Simulation summary

## Ba2PbHf3O9 [P4/mmm], +0.75% biaxial strain in the (110) plane
GGA-PBE results
a-axis length: 4.191 Å
lattice parameter c: 12.64 Å
crystallographic density D_x: 8.683 g/cm^3
mean NN distance: 2.265 Å
shortest Pb–neighbor distance in the first coordination shell: 2.945 Å
largest Pb–ligand distance in the first coordination shell: 2.982 Å